Simulation summary

When GaLiKCsF6 (F-43m, #216) is calculated with PBEsol, the calculated band gap is 6.0 eV.
We ran r²SCAN on CuLa2CsTeS3 (Cmcm, #63) and found that its calculated band gap is 1.6 eV.
We ran HSE06 on KNa2BN2 (I4/mmm) and found that its calculated band gap is 3.2 eV.
When SrCN2 (I4/mcm) is calculated with r²SCAN, the calculated band gap is 3.5 eV.
When Li2HgSiTe4 (I-42m) is calculated with HSE06, the calculated band gap is 1.6 eV.
We ran HSE06 on ZnCdSb4 (F222, #22) and found that its calculated band gap is 0.3 eV.
When rubidium hydrogen selenide (P63mc, #186) is calculated with r²SCAN, the calculated band gap is 3.1 eV.
We ran HSE06 on Sc2RbNTe2 (P4/mmm, #123) and found that its calculated band gap is 1.0 eV.
When inverse perovskite lithium barium hydride is calculated with HSE06, the calculated band gap is 3.3 eV.
When SrSbF5 (Pbcm, #57) is calculated with HSE06, the calculated band gap is 6.2 eV.
When HgPb2Br6 (C2/m, #12) is calculated with optB86b-vdW, the calculated band gap is 2.0 eV.
When AlGeTe (R-3m) is calculated with HSE06, the calculated band gap is 1.1 eV.
We ran r²SCAN on Pd4InPbBi2 (Cm) and found that its calculated band gap is 0.0 eV.
When AgTaO3 (R-3c) is calculated with HSE06, the calculated band gap is 3.4 eV.
We ran r²SCAN+D4 on Nb7Se2 (I4/mmm) and found that its calculated band gap is 0.0 eV.
We ran HSE06 on BaAuTeF (P4/nmm) and found that its calculated band gap is 1.5 eV.
When NaAgCo2O4 (P-6m2) is calculated with r²SCAN+U, the calculated band gap is 2.1 eV.
We ran r²SCAN+rVV10 on Ge2P2S6 (P-1, #2) and found that its calculated band gap is 1.6 eV.
When BaNaAs (F-43m, #216) is calculated with HSE06, the calculated band gap is 1.6 eV.
When lithium thioantimonate (Pmn21, #31) is calculated with DD-r²SCANH with spin-orbit coupling, the calculated band gap is 4.2 eV.
We ran HSE06 on Al2BiLaO6 (R3, #146) and found that its calculated band gap is 4.7 eV.
When VTlO2F2 (P21, #4) is calculated with PBE0, the calculated band gap is 4.2 eV.
When Ti16Nd9Li5O48 (Pm, #6) is calculated with HSE06 (remark: 4f levels left out), the calculated band gap is 4.3 eV.
We ran r²SCAN on Al(OH)3 (P212121) and found that its calculated band gap is 6.7 eV.
When SnLiN (P63mc, #186) is calculated with HSE06, the calculated band gap is 1.5 eV.
When AlKSi (P63/mmc, #194) is calculated with HSE06, the calculated band gap is 0.9 eV.
We ran HSE06 on Ba3(CN2)Cl4 (R-3m) and found that its calculated band gap is 4.1 eV.
When barium chlorite (C2/m, #12) is calculated with GW (G0W0@r²SCAN), the calculated band gap is 6.1 eV.
We ran HSE06 on Pr6O8Se (P-31m) (remark: 4f levels left out) and found that its calculated band gap is 4.2 eV.
We ran HSE06 on thallium antimony sulfide (C2/c, #15) and found that its calculated band gap is 1.6 eV. When TlSbS2 (P-1) is measured, the band gap is 1.54 eV (300 K, indirect, electroabsorption).
We ran r²SCAN+rVV10 on niobium pentachloride (C2/m, #12) and found that its calculated band gap is 2.5 eV.
We ran HSE06 on InKCl3 (R-3, #148) and found that its calculated band gap is 3.6 eV.